Within r²SCAN+rVV10, an antiparallel bilayer of HfSe2 with its upper layer shifted 5/12 of the cell's long diagonal from AbC CbA stacking (at -4% biaxial strain, sites lettered from the bottom, anions in capitals, AbC AcB is at 1/3) (remark: not checked against measurements) is found to have a relative energy ΔE (reference: AbC AcB stacking) of 6.81 meV per unit cell, an interlayer gap Δz between the interfacial atomic planes of 3.237 Å and an electrostatic potential difference (vacuum above minus vacuum below) of 54.6 mV.

single zinc adatom on suspended monolayer TiS2 (1T polytype) without defects was studied in HSE06+rVV10 on r²SCAN+rVV10 geometries (remark: not checked against measurements), where its Eb for penetration through the sheet, from the landing site equals 2.09 eV.

AlH(CH3)2 adsorbed on Al/Sc-terminated Al3Sc(111) was studied in RPBE//rev-vdW-DF2 (remark: the same calculation in rev-vdW-DF2 missed its lab check on binding energies; some starts fell apart, so it may be short-lived), where its ΔG_ads (harmonic approximation, 200 °C, 10 Pa) equals 0.43 eV, its ΔG_ads (harmonic approximation, 300 °C, 10 Pa) equals 0.69 eV and its ΔG_ads (harmonic approximation, 400 °C, 10 Pa) equals 0.96 eV.

Within PBE0-D3(BJ)//ωB97X-D3(BJ), AlCl⁻ formation through loss of neutral NCO in DEA to gaseous AlCl(NCO) (remark: not checked against measurements) is found to have a 0 K thermochemical threshold energy of 2.98 eV.

Within ωB97M-V, the gas-phase reaction Ir(acac)(chd) + H2 → IrH(chd) + Hacac (acac: acetylacetonato, chd: 1,3-cyclohexadiene) (remark: not checked against measurements; the saddle lies below the separated products; oxidative addition wasn't searched) is found to have a single-step enthalpy of the transition state relative to separated reactants at 298 K of 110.6 kJ/mol, a Gibbs free energy of activation at 298 K and 1 bar (one step, relative to separated reactants) of 145 kJ/mol, a Gibbs free energy of activation at 500 K and 1 bar (one step, relative to separated reactants) of 169 kJ/mol, a Gibbs free energy of activation at 700 K and 1 bar (one step, relative to separated reactants) of 194 kJ/mol and an entropic term ΔS‡ of the one-step barrier at 298 K and 1 bar, measured from separated reactants of -114 J/(mol K).

Within ωB97M-V//ωB97X-D3(BJ), the gas-phase DEA reaction MoO2Cl + e⁻ → MoO2 + Cl⁻ (remark: not checked against measurements) is found to have a 0 K thermochemical threshold energy of 0.95 eV.

The Al primary knock-on atom (PKA) in aluminium nitride (space group #186) (WZ, 4 bonds to N, 192-atom cell, 0 K, knock-on ≈3° off an antibonding direction (away from the bond partner), 67° from head-on with a bonded atom, 72° from c, impact parameter b = 1.3 Å to Al 4.2 Å ahead) was studied in r²SCAN molecular dynamics, where its maximum PKA displacement at a recoil energy of 11.9 eV equals 2.08 Å, its maximum PKA displacement at a recoil energy of 14.3 eV equals 2.27 Å, its maximum PKA displacement at a recoil energy of 17.2 eV equals 2.47 Å, its maximum PKA displacement at a recoil energy of 20.6 eV equals 2.67 Å, its maximum PKA displacement at a recoil energy of 24.8 eV equals 2.91 Å and its maximum PKA displacement at a recoil energy of 27.1 eV equals 3.06 Å.

Within r²SCAN, Pca2_1 Hf0.5Zr0.5O2:(Gd,Ge) with 6.25% Gd and 3.12% Ge on the cation sublattice and 1.56% charge-compensating V_O on the O sublattice (stress-free, one SQS (Zr15Hf14Gd2GeO63), homogeneous switching, polar layers become spacers and spacers become polar) (remark: the same calculation in r2SCAN+rVV10 missed its lab check; real films switch at far lower fields) is found to have an intrinsic coercive field for forward switching, from the steepest slope of the energy path of 7.6 MV/cm and a theoretical intrinsic coercivity from the steepest slope of the polarization-reversal path, backward of 5.2 MV/cm.